crystal  symmetry  case  functional  remark  result
MgScIr2Ga2  -  (11-20) thin film, ca. 9 Å thick, outermost gallium exchanged for aluminum  vdW-DF-cx  doubtful  electronic density of states near the Fermi level (within about 0.2 eV) 0.390 states/eV per atom
Co2WSi3  P-4m2  Mo substituting for W, 1 in 4  HSE  -  calculated largest energy gap near the Fermi level 0.527 eV; calculated energy of the lowest unoccupied state relative to the highest occupied state 0.527 eV